First-principles data

According to r2SCAN+U, NaV$_3$O$_7$ (sodium vanadium oxide) (C2) has a lowest optical vibration at Γ of -23 cm⁻¹.

At the r2SCAN+rVV10 level, plagionite (Pb$_5$Sb$_8$S$_{17}$) shows a lowest optical vibration at Γ of 15 cm⁻¹, a highest vibration at Γ, with the longitudinal shift of 340 cm⁻¹ and a mean frequency of the polar vibrations of 42 cm⁻¹.